Simulation summary

- cubic AlIn3As4 (space group P-43m, cubic), interstitial tantalum atom (Ta_i), an ordered alloy: r2SCAN+rVV10 (remark: this charge state isn't settled) distance from the Ta atom to its nearest neighbour, As (charge +2) 2.59 Å